Simulation summary

- Ti2AlC [P63/mmc], Co migration by the interstitial mechanism: r2SCAN transition-state cobalt magnetic moment 1.23 Bohr magnetons, relaxation volume at the saddle point 7.7 Å^3, minimum Co-Al distance at the transition state 2.22 Å, minimum Co-Ti distance at the transition state 2.48 Å